Calculated properties

Mo1 Te4 V1 (Cm), 2D form, 2 layers
functional: r²SCAN+D3(BJ)
DOS near EF (about ±0.2 eV): 0.477 states/eV per atom